DFT results

Σ5 (310)[001] symmetric tilt grain boundary in bcc Fe; r²SCAN (remark: r2SCAN probably overstates its magnetism); r_min(Fe–Fe) 2.37 Å